Calculated properties

Calculations on Ru(EtCp)(dmpd) adsorbed on Ru(10-15) precovered with 1.2 (EtCp) per nm² (1.69 nm² cell, dmpd: 2,4-dimethylpentadienyl) with RPBE//rev-vdW-DF2 (remark: the same calculation in rev-vdW-DF2 missed its lab check on clean surfaces) yield an adsorption energy (negative if bound) of -0.70 eV and a change in adsorption energy from the clean surface (positive if weaker) of 0.84 eV.

Calculations on SiH2(NEt2)2 adsorbed on bare In0.5Ga0.5As(110) (intact molecule, surface coverage 0.51 nm^-2) with r²SCAN+rVV10 (remark: this method missed its lab check; the alloy is an ordered stand-in) yield an adsorption energy (negative if bound) of -1.15 eV.

With rev-vdW-DF2, we obtain for Ir(Me-amd)(CO)2 adsorbed on Ir(111) precovered with 5.6 NH per nm² (1.61 nm² cell, Me-amd: N,N'-dimethylacetamidinate) (remark: this method missed its lab check on clean surfaces; the layer has a lower arrangement that the search missed; the search may have missed a lower arrangement of the layer) an adsorption energy (negative if bound) of -2.43 eV.

With r²SCAN+rVV10//rev-vdW-DF2, we obtain for ScCp2Cl adsorbed on Al/Sc-terminated Al3Sc(111) precovered with 10.3 H per nm² (simulation cell of 2.03 nm² in the surface plane) (remark: the same calculation in rev-vdW-DF2 missed its lab check on clean surfaces) an adsorption energy (negative if bound) of -1.15 eV and a change in adsorption energy from the clean surface (positive if weaker) of 0.26 eV.

With ωB97M-V//r²SCAN+rVV10, we obtain for H2O2/bixbyite-In2O3(111) (clean surface) (intact molecule, surface coverage 0.56 nm^-2) (remark: at best metastable, as a reacted form is lower in r2SCAN+rVV10) an adsorption energy (negative if bound) of -1.20 eV.

With r²SCAN+rVV10//rev-vdW-DF2, we obtain for Al(Me-amd)Cl2 on the Al-terminated NiAl(100) surface (Me-amd: N,N'-dimethylacetamidinate) (remark: the same calculation in rev-vdW-DF2 missed its lab check) an adsorption energy (negative if bound) of -3.74 eV and a formation energy (against Al(s), CH4(g), NH3(g), HCl(g) and H2(g)) of -2.34 eV.

Calculations on Ru(EtCp)2 adsorbed on Al-terminated RuAl(100) precovered with 13.6 H per nm² (simulation cell of 1.61 nm² in the surface plane) with r²SCAN+rVV10//rev-vdW-DF2 (remark: the same calculation in rev-vdW-DF2 missed its lab check on clean surfaces) yield an adsorption energy (negative if bound) of -1.73 eV.

With rev-vdW-DF2, we obtain for BH3 adsorbed on Rh(211) precovered with 1.7 hfac per nm² (1.78 nm² cell, hfac: hexafluoroacetylacetonate) (remark: this method missed its lab check on clean surfaces; the layer has a lower arrangement that the search missed; the search may have missed a lower arrangement of the layer) an adsorption energy (negative if bound) of -2.69 eV.